Computed values

| Compound | Space group | System | Method | Remark | Calculated band gap E<sub>g</sub> [eV] | observed |
|---|---|---|---|---|---|---|
| Mg<sub>4</sub>In<sub>2</sub>N(110) slab | I4<sub>1</sub>/amd | t<sub>film</sub> = 7.7 Å | DFT-PBEsol | - | 0.00 | - |
| Ti2WAl | Fm-3m | (110) surface, 11.1 Å film | DFT-HSE06 | - | 0.00 | - |
| BaIrGeO<sub>6</sub>(11-20) slab | P312 | t<sub>film</sub> = 10.2 Å | DFT-PBEsol | not the ground state; doubtful: the cell isn't fully relaxed | 0.00 | - |
| Zr<sub>4</sub>TiIn<sub>3</sub>(100) slab | I4/mmm | t<sub>film</sub> = 10.8 Å | DFT-HSE06 | - | 0.00 | - |
| In<sub>3</sub>Te(001) slab | Pnma | t<sub>film</sub> = 6.5 Å | DFT-HSE06 | - | 0.00 | - |
| MgLaPd2Ge2 | - | (10-10) film, about 8 Å thick (on the ordered crystal's own axes), with Ag for the outermost Pd | HISS+SOC | - | 0.00 | - |
| TaNbWRu(110) slab | F-43m | t<sub>film</sub> = 9.0 Å | DFT-HSE06 | - | 0.00 | - |
| TiCr2 | - | (10-10) film, about 8 Å thick, with Fe for the outermost Cr | DFT-r2SCAN | doubtful | 0.00 | - |
| Pb2SnSSe2 | Imm2 | (100) surface, 8.5 Å film | DFT-HSE06 | - | 1.44 | - |
| Na<sub>2</sub>CdSiSe<sub>4</sub>(100) slab | I-42m | t<sub>film</sub> = 11.2 Å | r2SCAN+rVV10 | - | 2.61 | - |
| Bi<sub>3</sub>Se<sub>4</sub> | R-3m | ultrathin sheet, 2L | r2SCAN+D3(BJ) | - | 0.00 | - |
| Y<sub>3</sub>Pt<sub>2</sub>Ni | - | thin film exposing the (110) face, ≈12-Å-thick layer, film plane {110} in the underlying cubic frame, outermost Pt exchanged for Co | HSE03 | - | 0.00 | - |
| KRh2P2 | I4/mmm | (101) surface, 3.7 Å film | DFT-r2SCAN | - | 0.00 | - |
| TiAg<sub>4</sub> | Immm | - | LDA (VWN) | - | 0.00 | - |
| CoPt<sub>3</sub>(110) slab | P4/mmm | t<sub>film</sub> = 5.8 Å | PBEsol+DMFT | - | 0.00 | - |
| Cd<sub>4</sub>ZnS<sub>3</sub>Se<sub>2</sub>(010) slab | Cm | t<sub>film</sub> = 4.1 Å | BEEF-vdW | - | 2.11 | - |
| Y4CS3 | I4/mmm | (100) surface, 13.4 Å film | r2SCAN+D3(BJ) | - | 0.00 | - |
| Ag<sub>3</sub>Al<sub>5</sub>(110) slab | P4/mmm | t<sub>film</sub> = 6.1 Å | DFT-PBEsol | - | 0.00 | - |
| Cd2ZnS3 | P63mc | (10-10) surface, 6.9 Å film | DFT-r2SCAN | - | 2.10 | - |
| MgLaRhSi<sub>2</sub>(100) slab | I-4m2 | t<sub>film</sub> = 8.2 Å | HISS | - | 0.00 | - |
| TaRh<sub>2</sub>(001) slab | Pnma | t<sub>film</sub> = 16.5 Å | HISS | - | 0.00 | - |
| BeHgS2 | Pmn21 | (010) surface, 22.9 Å film | HISS | - | 2.43 | - |
| Sc<sub>5</sub>SnBi<sub>4</sub> | I4/m | - | HISS | - | 0.00 | - |
| nickel monosilicide (NiSi) | Pmmn | (100) facet, t<sub>film</sub> = 4.4 Å | DFT (LDA) | - | 0.00 | bulk NiSi (Pnma): band gap 0 eV (metallic, no gap) |
| Sc5AsTe5 | C2/m | (100) surface, 12.0 Å film | DFT-HSE06 | - | 0.00 | - |
| Ti<sub>2</sub>Co<sub>5</sub>Cu | I4/mmm | - | DFT-r2SCAN | doubtful | 0.00 | - |
| Pb<sub>4</sub>CdSTe<sub>4</sub> | R-3m | - | vdW-DF2 | - | 0.49 | - |
| La<sub>6</sub>In<sub>2</sub>Sb | - | thin film exposing the (10-10) face, thickness: approx. 8 Å, indexing: ordered cell | DFT-HSE06 | - | 0.00 | - |
| Na<sub>3</sub>Ba<sub>3</sub>AsSb<sub>2</sub> | - | thin film exposing the (10-10) face, film thickness ~7 Å, plane indexed on the ordered lattice, Ca replacing the outermost Ba atoms | HSE12 | - | 0.73 | - |
| Pd<sub>2</sub>CuAl | I4/mmm | - | DFT-HSE06 | - | 0.00 | - |
| Y<sub>2</sub>STe<sub>2</sub> | R3m | - | GW (G₀W₀@r2SCAN) | - | 2.27 | - |
| BaIrPtO<sub>6</sub> | P312 | - | OFR2 | - | 0.00 | - |